Simulation summary

The reaction N-H* + Ru(EtCp)2 → N-Ru(EtCp)* + EtCpH (Ru(EtCp)2 = bis(ethylcyclopentadienyl)ruthenium) on AlN(0001) with three NH2 and one NH3 per four surface Al atoms (simulation cell cross-section 1.00 nm²) was studied in optB88-vdW//r²SCAN+rVV10 (remark: not checked against measurements; the gaseous product is hardly bound there; the polar slab has an unscreened field), where its reaction energy (from the separated reactants to the adsorbed products) equals 2.28 eV.
the reaction CH2C* → CH2* + C* on Si-terminated TiSi(210) (axes b < c < a) was studied in harmonic transition-state theory on r²SCAN+rVV10//rev-vdW-DF2 (remark: the same calculation in rev-vdW-DF2 missed its lab check on barriers; the surface itself rearranges), where its log10 of the backward rate constant in s⁻¹ (300 °C, per site at unit coverages) equals 1.6.
the aqueous cleavage of the Ge-Si bond of Ge(OSiH3)3-SiH3 (a cluster model of SiGe under its native oxide) by F⁻ (3 further explicit waters, etchant at 1 mol/L, associative path) was studied in r²SCAN-D4/SMD//B3LYP-D4 (remark: this method missed its lab check; no saddle was found, so a constrained structure stands in for it; in ωB97M-V/SMD it lies below a neighboring minimum, so is no barrier from that side), where its Gibbs energy of the first transition state relative to the separated reactants (Ge-F forms, 25 °C) equals 26.6 kJ/mol.
the gas-phase reaction [La(NMe2)3]2 → 2 La(NMe2)3 was studied in ωB97M(2)//PBE0-D3(BJ) (remark: not checked against measurements), where its dissociation enthalpy at 298 K equals 208.7 kJ/mol.